According to RPBE//rev-vdW-DF2, N atom adsorbed on Ir(111) at a Cl precoverage of 7.8 nm⁻² (slab area 1.03 × 10⁻¹⁴ cm² per cell) (remark: the same calculation in rev-vdW-DF2 missed its lab check on clean surfaces; the layer rearranges into a higher form than its reference, and a lower one may exist; the search may have missed a lower arrangement of the layer) has a formation energy with NH3(g) and H2(g) as reference states of 2.13 eV and a change in E_ads with respect to the pristine surface (positive = less strongly bound) of 1.22 eV. At the r2SCAN level, interstitial O near the interface of HfO2 on GaN(0001) (0.5 Å into the GaN from interface 1, the Ga face, (0001), of GaN against HfO2, bonded to 4 Ga at charge +1, bonded to 1 Ga + 1 Hf + 1 N at charge 0, Fermi level at the VBM of GaN, against O2 molecules) (remark: one site in one model; includes a wider rearrangement of the stack; the defect moves or rebonds away from this site; its depth differs with its charge; not checked against measurements) shows a formation energy of the +1 charge state of -0.40 eV. At the r2SCAN+rVV10//rev-vdW-DF2 level, Al(dmap) adsorbed on Al-terminated Ni2Al3(10-11) (dmap: 1-dimethylamino-2-propoxide) (remark: the same calculation in rev-vdW-DF2 missed its lab check) shows a ΔEf (vs. Al(s), CH4(g), H2O(g), NH3(g), H2(g)) of 2.71 eV. At the DD-PBE0 level, one Cl atom replacing one O atom in amorphous In-Zn oxide (In:Zn atomic ratio 1:3) (site: O, original coordination: 2 Zn (1.92, 2.15 Å) + 2 In (2.17, 2.43 Å), Fermi level: CBM, reference states: ½Cl2 and ½O2) (remark: a learned potential made the glass; not checked against measurements; one site in one model; includes a lasting rearrangement of the glass) shows an energy required to form the defect in charge state +1 of 1.63 eV. According to RPBE//rev-vdW-DF2, the CH2C(O)CHCHCHCH adsorbate on Pt(111) (remark: the same calculation in rev-vdW-DF2 missed its lab check) has an E_f [CH4(g)/H2O(g)/H2(g) reference] of 8.24 eV. According to r2SCAN, Cu_i near the a-Al2O3/a-InGaZn4O7 interface (1.8 Å into the amorphous Al2O3 from interface 1, bonded to 4 O at charge +3, bonded to 4 O at charge +1, Fermi level at the VBM of amorphous InGaZn4O7, against fcc Cu) (remark: one site in one model; not converged with the cell's size; not checked against measurements) has a formation energy of the +3 charge state of -1.34 eV and a formation energy of the +2 charge state of -1.54 eV. According to optB88-vdW//rev-vdW-DF2, AlH(CH3)* on Al/Ir-terminated IrAl(110) precovered with 7.8 CH3/nm² (slab area 1.02 × 10⁻¹⁴ cm² per cell) (remark: the same calculation in rev-vdW-DF2 missed its lab check on clean surfaces; the surface itself rearranges; the layer rearranges into a higher form than its reference, and a lower one may exist) has a reaction energy for formation from Al(s) and CH4(g) of 0.01 eV. According to HISS, the N_C defect near the polar-face SiO2/4H-SiC interface (6.4 Å into the 4H-SiC from interface 1, the Si face, (0001), of 4H-SiC against SiO2, at a site bonded to 4 Si, Fermi level at the VBM of 4H-SiC, against N2 molecules and graphite) (remark: one site in one model; not checked against measurements) has a formation energy of the +1 charge state of -2.96 eV. According to HSE06, N substituting for O near the a-Al2O3/a-InGa3Zn2O8 interface (1.2 Å into the amorphous Al2O3 from interface 1, at a site bonded to 2 Al + 1 Ga, Fermi level at the VBM of amorphous InGa3Zn2O8, against N2 molecules and O2 molecules) (remark: one site in one model; includes a wider rearrangement of the stack; not converged with the cell's size; an unsure charge correction; not checked against measurements) has a formation energy of the +4 charge state of -1.47 eV. At the r2SCAN+rVV10//rev-vdW-DF2 level, HCOO on C2H5-precovered Ru(10-15) (5.9 C2H5/nm²) (slab area 1.35 × 10⁻¹⁴ cm² per cell) (remark: the same calculation in rev-vdW-DF2 missed its lab check on clean surfaces; the layer rearranges into a higher form than its reference, and a lower one may exist; the layer has a lower arrangement that the search missed; the search may have missed a lower arrangement of the layer) shows an E_f [H2O(g)/CH4(g)/H2(g) reference] of 0.90 eV and a change in E_ads with respect to the pristine surface (positive = less strongly bound) of 0.81 eV. According to RPBE//rev-vdW-DF2, Hf(CH3NCH2)(N(CH3)2)3 adsorbed on Si-terminated HfSi(210) (axes b < c < a) (remark: the same calculation in rev-vdW-DF2 missed its lab check) has a formation energy relative to Hf(s), CH4(g), NH3(g) and H2(g) of 7.78 eV. At the optB88-vdW//rev-vdW-DF2 level, CH3C(CH2)NCHCHNC(CH3)CH3 on Al-terminated NiAl(100) (remark: the same calculation in rev-vdW-DF2 missed its lab check) shows an E_f [CH4(g)/NH3(g)/H2(g) reference] of 4.55 eV. According to r2SCAN+rVV10//rev-vdW-DF2, CH2NC adsorbed on Ni-terminated δ-Ni2Si(100) (axes b < a < c) precovered with 15.3 Si per nm² (1.05 nm² cell) (remark: the same calculation in rev-vdW-DF2 missed its lab check on clean surfaces) has an E_f [CH4(g)/NH3(g)/H2(g) reference] of 3.57 eV and a change in E_ads with respect to the pristine surface (positive = less strongly bound) of -0.03 eV. According to optB88-vdW//rev-vdW-DF2, SiH3 adsorbed on a Ni/Si-terminated NiSi(111) slab already carrying 1.9 dmap per nm² (1.54 nm² cell, dmap: 1-dimethylamino-2-propoxide) (remark: the same calculation in rev-vdW-DF2 missed its lab check on clean surfaces; the layer has a lower arrangement that the search missed) has a formation energy with SiH4(g) and H2(g) as reference states of -0.91 eV. At the HISS level, O_i in a-In-Ga-O (In:Ga = 1:5) (site where the defect resides as a peroxide in charge state 0, first O coordinated by Ga (1.97, 2.01 Å), second O by Ga (1.95 Å) and In (2.23 Å), Fermi level at the conduction band minimum, relative to ½O2) (remark: a learned potential made the glass; not checked against measurements, and a related check on crystals missed; one site in one model) shows an energy required to form the defect in charge state -2 of -2.39 eV. According to HSE06 (relaxed in HSE06), interstitial O in amorphous InGaZnO4 (cooled at 3 K/ps) (at a site where it rests at charge 0 as a peroxide ion, with O bonded to In at 2.19 Å, In at 2.22 Å, Zn at 2.26 Å, and O bonded to Ga at 2.10 Å, Zn at 2.11 Å, Fermi level at the conduction band minimum, against ½O2) (remark: a learned potential made the glass; not checked against measurements, and a related check on crystals missed; one site in one model) has an energy required to form the defect in charge state -1 of -0.05 eV and an energy required to form the defect in charge state -2 of -1.45 eV. According to HSE06, H interstitial near SiO2 on both polar faces of GaN (4.8 Å into the GaN from interface 2, the N face, (000-1), of GaN against SiO2, bonded to 1 N at charge +1, bonded to 3 Ga at charge -1, Fermi level at the VBM of GaN, against H2 molecules) (remark: one site in one model; not checked against measurements) has a formation energy of the +1 charge state of -0.69 eV, a formation energy of the 0 charge state of 3.00 eV and a formation energy of the -1 charge state of 4.98 eV. At the RPBE//rev-vdW-DF2 level, Rh(CH2CHCH2)(ads) on (Al,Rh)-terminated RhAl(110) with preadsorbed Al (11.9 nm⁻²) (slab area 1.01 × 10⁻¹⁴ cm² per cell) (remark: the same calculation in rev-vdW-DF2 missed its lab check on clean surfaces) shows an E_f [reference phases: Rh(s), CH4(g), H2(g)] of 1.35 eV. At the HSE06 level, interstitial F in amorphous In2O3 (at a site where it rests at charge -1 as a fluoride ion, with F bonded to In at 2.20 Å, In at 2.27 Å, In at 2.45 Å, In at 2.48 Å, Fermi level at the conduction band minimum, against ½F2) (remark: a learned potential made the glass; not checked against measurements; one site in one model) shows an energy required to form the defect in charge state -1 of -2.37 eV. At the r2SCAN+rVV10//rev-vdW-DF2 level, HCOO on C6H6-precovered Mo(110) (1.7 C6H6/nm²) (slab area 1.75 × 10⁻¹⁴ cm² per cell) (remark: the same calculation in rev-vdW-DF2 missed its lab check on clean surfaces) shows an E_f [H2O(g)/CH4(g)/H2(g) reference] of -0.15 eV. According to r2SCAN, interstitial hydrogen near the interface of an Al2O3 layer on In-terminated InAs(001) (0.1 Å into the amorphous Al2O3 from interface 2, the lower cation-terminated (001) face of InAs against Al2O3, bonded to 1 O at charge +1, bonded to 1 O at charge -1, Fermi level at the VBM of InAs, against H2 molecules) (remark: one site in one model; includes a wider rearrangement of the stack; the H stays a proton, with its electrons on the stack's own atoms; an unsure charge correction; not checked against measurements) has a formation energy of the -1 charge state of -0.20 eV. According to HISS, O-vacancy defect near the interface of an amorphous HfO2 film on amorphous In2O3 (layer: amorphous HfO2, distance from interface 1: 1.0 Å, bonded atoms: 3 Hf + 1 In, Fermi level: VBM of a-In2O3, reference: O2 molecules) (remark: one site in one model; not converged with the cell's size; a lower structure may be missing; not checked against measurements) has a formation energy of the +2 charge state of -1.91 eV. According to HISS, V_O near the interface of orthorhombic Hf0.5Zr0.5O2 with its (100) face on amorphous Al2O3 (2.1 Å into the orthorhombic Hf0.5Zr0.5O2 from interface 2, at a site bonded to 1 Hf + 2 Zr, Fermi level at the VBM of orthorhombic Hf0.5Zr0.5O2, against O2 molecules) (remark: one site in one model; not checked against measurements) has a formation energy of the +2 charge state of -2.23 eV, a formation energy of the +1 charge state of 1.98 eV, a formation energy of the 0 charge state of 6.56 eV, a formation energy of the -1 charge state of 12.48 eV and a formation energy of the -2 charge state of 18.28 eV. According to HISS, a-In-Ga-Zn-O (In:Ga:Zn = 1:2:1) containing an O_i defect (at a site where it rests at charge 0 as a peroxide ion, with O bonded to Ga at 1.93 Å, Zn at 1.99 Å, and O bonded to Ga at 1.84 Å, Fermi level at the conduction band minimum, against ½O2) (remark: a learned potential made the glass; not checked against measurements, and a related check on crystals missed; one site in one model) has an energy required to form the defect in charge state 0 of 0.71 eV and an energy required to form the defect in charge state -2 of -2.45 eV. According to HSE06+D3(BJ), a W vacancy near the interface of amorphous HfO2 on monolayer WS2 (3.1 Å into the monolayer WS2 from interface 2, at a site bonded to 6 S, Fermi level at the VBM of monolayer WS2, against bcc W) (remark: one site in one model; not converged with the cell's size; a broken-symmetry spin state; a hybrid's energy for a metal is a doubtful reference; not checked against measurements) has a formation energy of the +4 charge state of 6.28 eV. According to HSE06, Zn_i near the a-HfO2/a-In3GaZn2O8 interface (0.2 Å into the amorphous HfO2 from interface 2, bonded to 4 O at charge +2, Fermi level at the VBM of amorphous In3GaZn2O8, against hcp Zn) (remark: one site in one model; a hybrid's energy for a metal is a doubtful reference; not checked against measurements) has a formation energy of the +2 charge state of -4.39 eV. According to HSE06, O-vacancy defect near the interface of an amorphous ZrO2 film on amorphous SiO2 (0.6 Å deep in a-ZrO2 from interface 2, bonded to 1 Si and 2 Zr, for EF at the valence band edge of a-ZrO2 and O2 molecules as the reservoir) (remark: one site in one model; the defect moves or rebonds away from this site; a lower structure may be missing; not checked against measurements) has a formation energy of the +2 charge state of -2.64 eV. At the r2SCAN+rVV10//rev-vdW-DF2 level, CH3O(ads) on Rh(211) with an initial EtCp coverage of 1.7 per nm² (slab area 1.78 × 10⁻¹⁴ cm² per cell) (remark: the same calculation in rev-vdW-DF2 missed its lab check on clean surfaces; the slab's lower magnetic state isn't used) shows an E_f [CH4(g)/H2O(g)/H2(g) reference] of 0.38 eV. According to optB88-vdW//rev-vdW-DF2, atomic O adsorbed on Si-terminated tetragonal WSi2(112) precovered with 16.9 Si per nm² (1.24 nm² cell) (remark: the same calculation in rev-vdW-DF2 missed its lab check on clean surfaces; the surface itself rearranges; the layer rearranges into a lower form than its reference; the layer has a lower arrangement that the search missed) has a formation energy with H2O(g) and H2(g) as reference states of -1.74 eV. According to rev-vdW-DF2, atomic Si adsorbed on Si-terminated MnP-type RhSi(011) (axes b < a < c) precovered with 13.9 F per nm² (slab area 1.58 × 10⁻¹⁴ cm² per cell) (remark: this method missed its lab check on clean surfaces; the surface itself rearranges; the layer rearranges into a lower form than its reference; the layer has a lower arrangement that the search missed; the search may have missed a lower arrangement of the layer; may include a further rebuilding of the surface; the layer is metastable) has a formation energy with SiH4(g) and H2(g) as reference states of -0.41 eV and a change in E_ads with respect to the pristine surface (positive = less strongly bound) of 0.16 eV. At the HISS level, interstitial H near the interface of GeO2 on Ge(110) (1.3 Å into the amorphous GeO2 from interface 2, bonded to 1 O at charge +1, bonded to 1 O at charge -1, Fermi level at the VBM of Ge, against H2 molecules) (remark: one site in one model; the H stays a proton, with its electrons on the stack's own atoms; its depth differs with its charge; not checked against measurements) shows a formation energy of the -1 charge state of 1.68 eV. At the r2SCAN+rVV10//rev-vdW-DF2 level, Ru(Me-amd) adsorbed on Al/Ru-terminated RuAl(110) (Me-amd: N,N'-dimethylacetamidinate) (remark: the same calculation in rev-vdW-DF2 missed its lab check; the slab's lower magnetic state isn't used) shows a formation energy relative to Ru(s), CH4(g), NH3(g) and H2(g) of 4.64 eV.